First-principles data

* Mn₂Ga₃ (space group P4₁32): r²SCAN volume 15.5 Å³ per atom
* FeCoAs (space group P-62m): r²SCAN calculated band gap 0.00 eV
* Bi₄O₇ (space group P-1): r²SCAN with independent particles and HSE06's gap, at 589 nm birefringence at 589 nm, if that lies below the direct gap 0.132, refractive index at 589 nm, if that lies below the direct gap 2.50
* Pt₆Si₅ (space group P2₁/m), (103) slab: r²SCAN surface energy 1.57 J/m²
* α-SrSiO₃: r²SCANh energy of formation -3.29 eV per atom [measured: formation enthalpy = -1633.9 kJ/mol, or -3.3868 eV/atom (298 K)]
* SrSnTeO₆ (space group P312), temperature: 300: Boltzmann equation in PET-MAD, on a structure that the potential relaxed and DFT didn't share of the lattice thermal conductivity that is tunnelling between modes at 300 K by the Boltzmann equation in a learned potential 2.00 %, share of the heat-carrying phonons' scattering that is by four-phonon collisions at 300 K by the Boltzmann equation in a learned potential 5.0 %, free path beyond which half of the heat is carried at 300 K by the Boltzmann equation in a learned potential 45.6 nm, lattice thermal conductivity along a at 300 K by the Boltzmann equation in a learned potential 10.89 W/(m K), lattice thermal conductivity along b at 300 K by the Boltzmann equation in a learned potential 10.89 W/(m K), lattice thermal conductivity along c at 300 K by the Boltzmann equation in a learned potential 4.69 W/(m K)
* tetragonal BaMoO₄: r²SCAN with the gap of HSE06, with independent particles highest principal long-wave refractive index 1.95, energy of the single oscillator that stands for its dispersion 9.1 eV
* ZnAlPSe (space group R3m): r²SCAN+rVV10 lattice thermal conductivity along a at 300 K by the Boltzmann equation in r2SCAN 27.22 W/(m K), lattice thermal conductivity along b at 300 K by the Boltzmann equation in r2SCAN 27.22 W/(m K), lattice thermal conductivity along c at 300 K by the Boltzmann equation in r2SCAN 20.96 W/(m K), free path beyond which half of the heat is carried at 300 K by the Boltzmann equation in r2SCAN 128.9 nm, mean lattice thermal conductivity with one isotope of each element at 300 K by the Boltzmann equation in r2SCAN 26.63 W/(m K), share of the heat-carrying phonons' scattering that is by four-phonon collisions at 300 K by the Boltzmann equation in r2SCAN 12.0 %
* In₃Se₄ (space group R-3m), wavelength: 633, thickness: 10: PBEsol yellowness b* -3, chroma C* 4, share of sunlight that a flat surface absorbs 59 %, transmittance of daylight through a film 10 nm thick 40 %, width of the hyperbolic range of photon energy 0.63 eV, contrast of the reflectance between polarisations at 633 nm 3 points
* Zr4Co7Si6 (space group Im-3m): r²SCAN density 6.89 g/cm³, energy above competing phases 22 meV/atom, cohesive energy 5.64 eV/atom, states at Fermi level 0.35 per eV per atom
* BaBS3 (space group P21/c): a fit to the RPA's screening (on r²SCAN's bands) inverse range of the screening 1.19 Å⁻¹
* BiInS₄ (space group P2/m): vdW-DF3-opt2 density 5.09 g/cm³, energy above competing phases 144 meV/atom, states at Fermi level 0.08 per eV per atom
* B2 TbBi: Meep, on r²SCAN wire-grid extinction ratio at 193 nm 10.8 dB, wire-grid transmittance at 193 nm 25 %
* Na₂ZnS₂ (space group Ibam): Boltzmann equation in r²SCAN share of the lattice thermal conductivity that is tunnelling between modes at 300 K by the Boltzmann equation in r2SCAN 19.08 %, ratio of the best direction's lattice thermal conductivity to the worst's at 300 K by the Boltzmann equation in r2SCAN 1.47, lattice thermal conductivity in its worst direction at 300 K by the Boltzmann equation in r2SCAN 1.19 W/(m K), mean width of the phonons, as a share of their frequency, at 300 K by the Boltzmann equation in r2SCAN 6.54 %, mean lattice thermal conductivity at 300 K by the Boltzmann equation in r2SCAN 1.39 W/(m K), mean lattice thermal conductivity in r2SCAN at 300 K in grains of 20 nm 0.899 W/(m K)
* ZnSiSb2 (space group I-42d): r²SCAN energy of formation -0.03 eV per atom
* chalcopyrite ZnSiP₂ (space group I-42d), (110) slab: r²SCAN surface energy 0.97 J/m²
* CaNi2Si (space group P63/mmc): r²SCAN density 4.61 g/cm³, energy above competing phases -29 meV/atom, cohesive energy 4.56 eV/atom, states at Fermi level 0.54 per eV per atom
* ordered Mg₀.₇₅Zn₀.₂₅S (space group Pmn2₁): DD-RSH-CAM with spin-orbit coupling calculated band gap 5.23 eV
* thortveitite-type Ca₂As₂O₇: r²SCAN energy of formation -2.27 eV per atom
* Nd₃Rh₃Si (space group C2/m): linear response in r²SCAN electron-phonon coupling λ in r2SCAN 0.43
* Pb₃MoO₆ (space group C2/c): HSE06 calculated band gap 3.15 eV
* Zr₂GaN (space group P6₃/mmc), (21-30) slab: r²SCAN surface energy 1.79 J/m²
* Zr₃Ir (space group I-42m), (100) slab: r²SCAN work function 3.55 eV
* AlN (space group F-43m): DD-r²SCANH calculated band gap 5.60 eV [measured: band gap = 5.34 eV (zincblende)]